formula, space group, system, theory, result
Sr6GeN2Se, Pmn21, "temperature: 600, bands: hse06, carriers: holes, doping: 19", "AMSET without the carriers' screening of phonons (r2SCAN's bands fitted to HSE06's, with spin-orbit coupling)", "AMSET hole drift mobility at T = 600 K 7 cm²/(V s); AMSET-calculated p-type mobility at 600 K along the axis with the second-highest mobility 7 cm²/(V s); Fröhlich scattering fraction for holes in the impurity-free crystal at 600 K 98 %; 1/τ_POP (holes, pure crystal, 600 K) 305.0 per ps; AMSET carrier mobility at a p-type doping level of 10¹⁹ cm⁻³ and T = 600 K 6 cm²/(V s); electrical conductivity σ computed with AMSET for 10¹⁹ cm⁻³ hole doping at 600 K 10 S/cm"
CuHg2AlTe4, Pmn21, -, "AMSET without the carriers' screening of phonons (r2SCAN's bands fitted to HSE06's, with spin-orbit coupling)", "AMSET hole drift mobility at T = 600 K 23 cm²/(V s); p-type PF_max (AMSET, 600 K) 11.8 μW/(cm K²); p-type Seebeck coefficient S (10¹⁹ cm⁻³, 600 K, AMSET) 349 uV/K; maximum p-type thermoelectric figure of merit at 600 K (assumed κL) 0.44; AMSET-calculated p-type mobility at 600 K along the axis with the second-highest mobility 21 cm²/(V s); 1/τ_POP (holes, pure crystal, 600 K) 126.5 per ps"